{"formula": "Cr3Ni", "sg": "Pm-3n, #223", "case": "biaxial ε_∥ = +1%, (001) plane", "xc": "r²SCAN", "electronic density of states near the Fermi level (within about 0.2 eV) [states/eV per atom]": 1.423, "energy relative to the unstrained structure [meV/atom]": 3.675, "half-trace of the in-plane stress tensor (compression negative) [GPa]": 5.241}
{"formula": "YAg2Ga2", "sg": "I4/mmm, #139", "case": "under 5 GPa", "xc": "PBEsol", "electronic density of states near the Fermi level (within about 0.2 eV) [states/eV per atom]": 0.520}
{"formula": "Ag2CdGeSe3Te", "sg": "Cm, #8", "xc": "SOGGA", "V/N [A^3/atom]": 26.6}
{"formula": "Ag7Ge", "sg": "Fm-3m, #225", "case": "biaxial ε_∥ = -0.5%, (001) plane", "xc": "GFN1-xTB (tight binding)", "V/N [A^3/atom]": 18.6}
{"formula": "NiAu2CuIn2", "sg": "P3m1, #156", "xc": "PET-OMat-S (machine-learned potential)", "frequency of the lowest Γ-point optical mode (negative values denote imaginary frequencies) [cm^-1]": 48.93}
{"formula": "Co2HfSi2", "sg": "I4/mmm, #139", "case": "+3% [110] uniaxial strain, lateral dimensions fixed", "xc": "PET-OMat-S (machine-learned potential)", "energy relative to the unstrained structure [meV/atom]": 11.72, "uniaxial stress σ (positive in tension) [GPa]": 8.918}
{"formula": "LiNi2As2", "sg": "I4/mmm, #139", "xc": "r²SCAN", "theoretical density [g/cm³]": 6.021, "average distance from each atom to its closest neighbor [Å]": 2.457, "lattice parameter a [Å]": 3.905, "length of lattice vector c [Å]": 9.915, "mean Li-site bond distance (CN = 16) [Å]": 3.090}
{"formula": "In3AsS3", "sg": "Cm, #8", "xc": "MS2", "remark": "doubtful: it includes the strain energy of another functional's geometry", "E_f [eV per atom]": -0.49}
{"formula": "Y2Cu4As5", "sg": "I4/mmm, #139", "xc": "PET-OMAD-S (machine-learned potential)", "E_f [eV per atom]": -0.61}
{"formula": "Ni2Se3S", "sg": "C2/m", "case": "C2/m order with 29% unlike pairs", "xc": "rev-vdW-DF2", "theoretical bandgap [eV]": 0.00}
{"formula": "GeSn6C", "sg": "R3m, #160", "xc": "MACE-MPA-0 (machine-learned potential)", "bulk modulus B [GPa]": 47}
{"formula": "SrPb2Br6", "sg": "R-3m, #166", "xc": "r²SCAN+rVV10", "E_f [eV per atom]": -1.67}